Simulation summary

r2SCAN+rVV10 run on triclinic C5H7N3O2 (P-1) finished: average Bader charge of C = 0.66 e, average Bader charge of H = 0.10 e, average Bader charge of O = -1.19 e, average Bader charge of N = -0.53 e